Calculated properties

| formula | case | method | remark | nuclear quadrupole coupling constant C_Q of ¹⁷O [MHz] | η (EFG) |
|---|---|---|---|---|---|
| a-InGaZnO4 model prepared by cooling at 3 K/ps | O atom (bonded to 3 In at 2.09 to 2.12 Å), melt-quench model no. 5, without defects | r²SCAN | such values missed their lab check; a learned potential made the glass | 4.52 | 0.61 |